{"compound": "wurtzite Al0.75Sc0.25N with Mg on 8.33% of the cation sites and Hf on 8.33% of the cation sites", "system": "stress-free, one quasi-random Al28Sc12Hf4Mg4N48 cell", "method": "r²SCAN", "static dielectric constant perpendicular to c at fixed strain": 9.51, "clamped static relative permittivity along the c axis": 13.60}